Calculated properties

HfSiO4 in I41/amd, S on O's site
functional: DFT-r2SCAN
Bader charge on S for defect charge state q = +4: 1.13 e
Bader charge on S for defect charge state q = +2: -0.20 e
Bader charge on S for defect charge state q = +1: -0.79 e
Bader charge on S for defect charge state q = 0: -1.31 e
Bader charge on S for defect charge state q = -2: -1.17 e

α-CaF$_{2}$, S-on-F substitution
functional: DFT-r2SCAN
Bader charge on S for defect charge state q = +5: 2.33 e
Bader charge on S for defect charge state q = +3: 1.02 e
Bader charge on S for defect charge state q = +2: 0.45 e
Bader charge on S for defect charge state q = +1: -0.15 e
Bader charge on S for defect charge state q = 0: -0.72 e
Bader charge on S for defect charge state q = -1: -1.35 e

FeSi-type RuSi in P213, S on Si's site
functional: DFT-r2SCAN
Bader charge on S for defect charge state q = +2: -0.49 e

monoclinic Ga$_{2}$O$_{3}$, S-on-O substitution, Wyckoff letter i, multiplicity 4, bonded to 3 Ga, mean bond length 1.91 Å
functional: DFT-r2SCAN
Bader charge on S for defect charge state q = +6: 2.62 e
Bader charge on S for defect charge state q = +2: -0.02 e
Bader charge on S for defect charge state q = 0: -1.00 e

In$_{3}$AlAs$_{4}$ in #215, S-on-As substitution, ordered phase of the alloy
functional: r²SCAN+rVV10
Bader charge on S for defect charge state q = +1: -1.18 e

HfZrO$_{4}$ in #4, S-on-O substitution, ordered alloy, Wyckoff position 2a, neighbors: 2 Zr + 1 Hf + 1 O, mean distance 2.21 Å
functional: DFT-r2SCAN
Bader charge on S for defect charge state q = +4: 1.14 e
Bader charge on S for defect charge state q = +2: -0.11 e
Bader charge on S for defect charge state q = 0: -1.13 e

wurtzite BeO, S-on-O substitution
functional: DFT-r2SCAN
remark: may be far off, from a poor partition
Bader charge on S for defect charge state q = +4: 0.86 e
Bader charge on S for defect charge state q = +3: 0.28 e
Bader charge on S for defect charge state q = +2: -0.42 e
Bader charge on S for defect charge state q = +1: -1.04 e
Bader charge on S for defect charge state q = 0: -1.66 e
Bader charge on S for defect charge state q = -2: -1.68 e

zinc-blende GeSi in #216, S-on-Ge substitution
functional: DFT-r2SCAN
Bader charge on S for defect charge state q = +2: -1.17 e
Bader charge on S for defect charge state q = +1: -1.11 e
Bader charge on S for defect charge state q = 0: -1.08 e

B-Ta$_{2}$O$_{5}$, S-on-O substitution, 4e site, 2-fold Ta coordination, ⟨d⟩ = 1.91 Å
functional: DFT-r2SCAN
Bader charge on S for defect charge state q = +6: 2.54 e
Bader charge on S for defect charge state q = 0: -0.94 e

CuAu-ordered GaAlAs$_{2}$ in #115, S-on-As substitution, ordered phase of the alloy
functional: DFT-r2SCAN
Bader charge on S for defect charge state q = +1: -1.35 e

anatase TiO$_{2}$, S-on-O substitution
functional: DFT-r2SCAN
Bader charge on S for defect charge state q = +6: 2.33 e
Bader charge on S for defect charge state q = 0: -0.90 e

zinc-blende AlAs in #216, S-on-As substitution
functional: DFT-r2SCAN
Bader charge on S for defect charge state q = +1: -1.66 e

wurtzite InN in #186, S-on-N substitution
functional: DFT-r2SCAN
Bader charge on S for defect charge state q = +1: -1.05 e

alpha-GeSe in Pnma, S on Se's site
functional: r²SCAN+rVV10
Bader charge on S for defect charge state q = 0: -0.87 e

ZrO2 in P42/nmc, S on O's site
functional: DFT-r2SCAN
Bader charge on S for defect charge state q = +6: 2.52 e
Bader charge on S for defect charge state q = +2: -0.07 e
Bader charge on S for defect charge state q = 0: -1.15 e

tetragonal GeO$_{2}$, S-on-O substitution
functional: DFT-r2SCAN
Bader charge on S for defect charge state q = +2: 0.07 e
Bader charge on S for defect charge state q = +1: -0.49 e
Bader charge on S for defect charge state q = 0: -0.85 e

YAl3N4 in Cm, S on N's site, an ordered alloy, on the 2a site with 4 Al neighbours at a mean 2.02 Å
functional: DFT-r2SCAN
Bader charge on S for defect charge state q = +1: -1.68 e